Simulation summary

We ran HSE06 on r2SCAN geometries on an O atom (bonded to 1 In, 1 Ga and 2 Zn at 1.90 to 2.29 Å) in low-density non-crystalline InGaZnO₄ (mass density 4.75 g/cm³) (non-defective cell, melt-quench realization 8) (remark: such values missed their lab check; a learned potential made the glass) and found that its quadrupole coupling C_Q of ¹⁷O is -2.46 MHz.